Computed values

A Zn atom (bonded to 4 O; 3.03 Å from the defect) at interstitial H (charge -1; as a hydroxyl; nearest metals Zn at 2.4 Å, Zn at 2.4 Å, Zn at 2.5 Å, Ga at 2.8 Å and In at 3.0 Å) in In-Ga-Zn oxide (amorphous, 1:1:2 metal atomic ratio) was studied in r2SCAN meta-GGA (remark: such values missed their lab check; a learned potential made the glass; it may ionize in a larger cell; metals trap two of the electrons, and in HSE06 such forms are almost never as stable as charge +1), where its ⁶⁷Zn C_Q equals -12.3 MHz and its EFG tensor asymmetry equals 0.70.
Within rev-vdW-DF2, the elementary step SiCl2CH3* → CH3* + SiCl2* on Si-terminated PtSi(011) (b < a < c setting) (remark: not checked against measurements) is found to have an energy of reaction with all species adsorbed separately of -0.25 eV.